| crystal | space group | theory | result |
|---|---|---|---|
| ZrTa3N6 | P21/m | r²SCAN | cell volume per atom 11.0 Å³/atom |
| RbSrPuBr6 | P-31c | r²SCAN+rVV10 shifted to the HSE06 gap | long-wavelength refractive index 1.64; ion-clamped dielectric constant 2.70; index of refraction at 589 nm 1.66; long-wavelength birefringence 0.018; birefringence (λ = 589 nm) 0.020; Vd 45 |
| columbite-type nickel metavanadate | No. 60 | r²SCAN+U | incompressibility 168 GPa |
| MnCo3Zn | No. 63 | r²SCAN | Fermi-level density of states 0.64 per eV per atom |
| actinium oxychloride (AcOCl) | No. 129 | r²SCAN | me* 0.53 m_0 |
| Ba3ZnGa4 | No. 59 | r²SCAN | absorption cross section per particle volume (C_abs/V) for a small sphere immersed in water, 400 to 700 nm 16 μm²/μm³; absorption cross section per particle volume (C_abs/V) for a small sphere immersed in water, 700 to 1350 nm 4.8 μm²/μm³ |
| Nb3Rh2Ir | No. 123 | r²SCAN | average interband contribution to Im(ε) in the 800–2500 nm range 23 |
| Rb2AgVBr6 | No. 12 | r²SCAN+U+rVV10 | computed minimum direct energy gap 0.90 eV |